When Pd3NiTl2Se6 (P-3m1) is calculated with r2SCAN, the r2SCAN gap without the coupling is 0.29 eV. When Pu2CuRbS4 (Cmcm) is calculated with HSE06, the computed band gap is 1.52 eV. We ran r2SCAN on LiCsSi2O5 (P2_1) and found that its field gradient Vzz (Cs) is 10.2 ×10²¹ V/m², its field gradient's asymmetry (Cs) is 0.55, its quadrupole coupling size (Cs) is 0.848 MHz, its highest NQR line (Cs) is 0.176 MHz, its field gradient Vzz (Li) is 0.25 ×10²¹ V/m² and its field gradient's asymmetry (Li) is 0.48. When FePt8 (I4/mmm) is calculated with r2SCAN, the formation energy is -0.17 eV per atom. When Ga2FeHf (Pnma) is calculated with r2SCAN, the mean Bader charge (Hf) is 1.36 e, the mean Bader charge (Fe) is -0.29 e and the mean Bader charge (Ga) is -0.53 e. We ran r2SCAN on AlNiFeV (F-43m) and found that its volume is 11.8 Å³ per atom. When NbSeO5 (P1) is calculated with r²SCAN+rVV10 shifted to the HSE06 gap, the refractive index at long wavelengths is 2.04, the electronic permittivity is 4.17, the refractive index at 589 nm is 2.10, the birefringence at long wavelengths is 0.261, the birefringence at 589 nm is 0.296 and the Abbe number is 25. We ran r2SCAN on ordered CaGe0.5Si0.5 (Amm2) and found that its elastic constant (C44) is 33.8 GPa, its elastic constant (C55) is 38.0 GPa and its elastic constant (C66) is 51.8 GPa. We ran r²SCAN+U shifted to the HSE06 gap on V2Ni2SrO8 (R-3) and found that its refractive index at long wavelengths is 2.11, its electronic permittivity is 4.44, its refractive index at 589 nm is 2.17, its birefringence at long wavelengths is 0.031, its birefringence at 589 nm is 0.027 and its Abbe number is 23. When C14H10ClN3O3S (P-1) is calculated with HSE06, the computed band gap is 2.93 eV. We ran r2SCAN on AcCuSn (P63/mmc) and found that its states at Fermi level with spin-orbit coupling is 0.20 per eV per atom. We ran r2SCAN on CuAu-ordered Ga0.5Al0.5N and found that its electron density of states mass is 0.27 m_e, its effective density of conduction states at 300 K is 3.5e+18 per cm³, its distance to the next conduction band is 0.69 eV, its hole mass is 1.1 m_e, its hole density of states mass is 2.6 m_e and its effective density of valence states at 300 K is 1e+20 per cm³.